First-principles data

Calculations on FeCo5Pd (R3m) (-1.6% uniaxial strain along [11-20]) with r2SCAN meta-GGA yield a total magnetic moment per atom of 1.73 Bohr magnetons per atom. Calculations on trigonal Mo2SeTe7V2 (P3m1, trigonal) with HSEsol yield a total magnetic moment per atom of 0.17 Bohr magnetons per atom. With rVV10, we obtain for TiVMn2S8 (P-1) (P-1 order with 67% unlike pairs) a total magnetic moment per atom of 0.56 Bohr magnetons per atom. Calculations on CoAuAgSn2 (P3m1) (spins alternating (10-10) planes) with DFT (PBEsol) yield a total magnetic moment per atom of 0.00 Bohr magnetons per atom. Calculations on trigonal CuF6InRb (P312, trigonal) with DFT (PBEsol) yield a total magnetic moment per atom of 0.11 Bohr magnetons per atom. Calculations on tetragonal MnRh2Sc (P4/mmm, tetragonal) with DFT (PBEsol) yield a total magnetic moment per atom of 1.08 Bohr magnetons per atom. With PBEsol+SOC, we obtain for Ba2CoHgO4 (P2/m) a total magnetic moment per atom of 0.37 Bohr magnetons per atom. With r2SCAN meta-GGA, we obtain for monoclinic Co2Mn2NiPdPt2 (C2/m, monoclinic) a total magnetic moment per atom of 1.70 Bohr magnetons per atom. Calculations on hexagonal Co3Pt (P-6m2, hexagonal) with DFT (PBEsol) yield a total magnetic moment per atom of 1.34 Bohr magnetons per atom. With MS1, we obtain for trigonal F6InSbV (P3, trigonal) (magnetic configuration: parallel) a total magnetic moment per atom of 0.33 Bohr magnetons per atom. Calculations on rhombohedral Co5Pd3 (R3m, rhombohedral) (at 10 GPa) with DFT (PBEsol) yield a total magnetic moment per atom of 1.21 Bohr magnetons per atom. Calculations on trigonal ordered Hf0.5Ti0.5Br3 (P-31m, trigonal) (biaxially strained by +3% in the (11-20) plane) with rev-vdW-DF2 (remark: doubtful: the k-mesh, or the interpolation on it, may be too coarse) yield a total magnetic moment per atom of 0.07 Bohr magnetons per atom. Calculations on MgIr2CoC (P4/mmm) with r2SCAN meta-GGA yield a total magnetic moment per atom of 0.33 Bohr magnetons per atom. With DFT (PBEsol), we obtain for tetragonal Co4GeMo2PtSi4 (I4mm, tetragonal) a total magnetic moment per atom of 0.11 Bohr magnetons per atom. With r2SCAN meta-GGA, we obtain for tetragonal As4CaLaMn4 (P4/mmm, tetragonal) a total magnetic moment per atom of 1.57 Bohr magnetons per atom. With TM, we obtain for monoclinic NbS6TiV (Cm, monoclinic) a total magnetic moment per atom of 0.22 Bohr magnetons per atom. Calculations on monoclinic O6UZr2 (C2/m, monoclinic) with DFT (PBEsol) yield a total magnetic moment per atom of 0.22 Bohr magnetons per atom. Calculations on tetragonal CuNNpO (P4/nmm, tetragonal) with rMS-RPBEl yield a total magnetic moment per atom of 0.75 Bohr magnetons per atom. Calculations on tetragonal Al5Fe4Ir (P4/mmm, tetragonal) with r2SCAN meta-GGA yield a total magnetic moment per atom of 0.30 Bohr magnetons per atom. With HLE16, we obtain for monoclinic nickel tungsten oxide (NiWO4) (P2/c, monoclinic) (magnetic configuration: parallel) a total magnetic moment per atom of 0.33 Bohr magnetons per atom. Calculations on orthorhombic CoRu (Pmma, orthorhombic) with r2SCAN+SOC yield a total magnetic moment per atom of 0.75 Bohr magnetons per atom. Calculations on cubic CoCu3 (Pm-3m, cubic) (tetrahedral magnetic structure) with DFT-LDA yield a total magnetic moment per atom of 0.00 Bohr magnetons per atom. Calculations on tetragonal Br2Ca3Fe2O5 (I4/mmm, tetragonal) with r2SCAN meta-GGA yield a total magnetic moment per atom of 0.78 Bohr magnetons per atom. Calculations on PuIr3B2 (P6/mmm) (+1.6% biaxial strain in the (0001) plane) with r2SCAN+SOC yield a total magnetic moment per atom of 0.85 Bohr magnetons per atom.